Computed values

When the gas-phase reaction HfCl2(OiPr)2 → HfCl(OiPr)2 + Cl is calculated with PBE0-D3(BJ), the R(Hf-Cl_LG) in the reactant, LG = leaving group is 2.352 Å, the total Wiberg-Mayer bond order to the dissociating ligand is 0.93, the relaxed force constant of the cleaved bond, before cleavage is 224 N/m, the total Bader charge of the departing ligand in the reactant complex is -0.68 e and the vertical electronic dissociation energy (unrelaxed fragments) is 540 kJ mol⁻¹.